Calculated properties

| crystal | symmetry | case | functional | remark | result |
|---|---|---|---|---|---|
| Ga$_{5}$As$_{3}$Se$_{3}$ | Pmm2 | As vacancy (V$_\text{As}$) | HSE06 | further charges may be stable | transition level ε(+/-) measured from the VBM 0.63 eV; transition level ε(+/-) measured down from the CBM 0.84 eV; transition level ε(-/2-) measured from the VBM 1.39 eV; transition level ε(-/2-) measured down from the CBM 0.08 eV |
| SrCu$_{2}$GeSe$_{4}$ | Ama2 | substitutional La on the Sr site (La$_\text{Sr}$) | r2SCAN with HSE06 band edges | - | transition level ε(+/-) measured from the VBM 1.53 eV; transition level ε(+/-) measured down from the CBM 0.17 eV |
| SiSe | Imma | - | r2SCAN+rVV10 | - | layer thickness d (between outermost atomic centres) 4.27 angstrom; center-to-center distance between adjacent layers in the bulk 7.57 angstrom; shortest interatomic distance between layers 3.74 angstrom |
| bixbyite In2O3 | Ia-3 | interstitial F next to interstitial F | HSE06 | F_i–F_i(0) can rearrange into a lower defect; F_i–F_i can rearrange into a lower defect | total magnetisation (charge state 0) 2 μB |
| chalcopyrite AgInS$_{2}$ | - | In antisite on the S site (In$_\text{S}$) | r2SCAN with HSE06 band edges | further charges may be stable | transition level ε(3+/2+) measured from the VBM 0.24 eV; transition level ε(3+/2+) measured down from the CBM 1.23 eV; transition level ε(2+/+) measured from the VBM 0.31 eV; transition level ε(2+/+) measured down from the CBM 1.16 eV; transition level ε(+/0) measured from the VBM 1.12 eV; donor ionization energy (+/0) 0.34 eV |
| SrMg$_{2}$As$_{2}$ | P$\bar{3}$m1 | Mg vacancy (V$_\text{Mg}$) | r2SCAN+rVV10 with HSE06 band edges | - | no. of unpaired electrons for defect charge -1 1; no. of unpaired electrons for defect charge -2 0.00 |
| (10-1)-oriented triclinic C13H13AgN4O3S surface | P-1, No. 2 | 2 H termination above C2H and C3H, from the bulk band edges | r2SCAN+rVV10 | - | EA 3.24 eV |
| (0001)-oriented SrAgBi surface | P6$_{3}$/mmc | terminated by a half layer of Sr, with AgBi beneath | r2SCAN+rVV10 | - | mean in-plane tensile surface stress -0.3 N/m |